| crystal | case | method | remark | energy of the transition state less that on the clean surface, both relative to the gas [eV] |
|---|---|---|---|---|
| reaction Ru(C6H6)(chd)* + O* → Ru(cyclo[CCHCHCHCHCH])(chd)* + OH* on Ru(0001) precovered with 5.0 O per nm² | 1.59 nm² cell, chd: 1,3-cyclohexadiene | rev-vdW-DF2 | this method missed its lab check on clean surfaces' barriers; the barrier may be too high, as the path starts above the reactants' lowest state; a lower path, on which other bonds change too, may exist; the clean surface's cell may differ in width | 0.92 |
| decomposition of surface-bound CH3OH to surface-bound CH2OH and H on Mo(110) with 10.7 coadsorbed F atoms per nm² | 1.12 nm² cell | RPBE//rev-vdW-DF2 | the layer has a lower arrangement that the search missed; the barrier may be too high, as the path starts above the reactants' lowest state; counts from the reactant's rearranged layer; the top may be too high, as its layer is in a higher form than the reactant's | 0.73 |